HISS gives a vacancy on an N site with O incorporated, near the interface of SiO$_{2}$ on Si$_{3}$N$_{4}$ (1.1 angstroms inside the SiO$_{2}$ (amorphous) from interface 1) (remark: one site in one model; the same calculation in HSE06 missed its lab check) a transition level above valence band of amorphous Si3N4 (+1/0) of 2.93 eV and a transition level above valence band of amorphous Si3N4 (0/-1) of 3.42 eV.